{"compound": "gallium zinc oxide (amorphous, 2 Ga per 1 Zn)", "system": "Zn atom (bonded to 5 O; to 4 O without the defect; 3.81 Å from the defect) at an O vacancy holding one H (charge -1; as H on metal; the missing O was bonded to 2 Ga and 1 Zn; nearest metals Ga at 1.8 Å, Ga at 1.9 Å, Ga at 3.1 Å, Ga at 3.1 Å and Zn at 3.3 Å)", "method": "HSE06 on r²SCAN geometries", "remark": "such values missed their lab check; a learned potential made the glass; metals trap two of the electrons", "⁶⁷Zn NMR quadrupolar coupling parameter C_Q [MHz]": -29.0}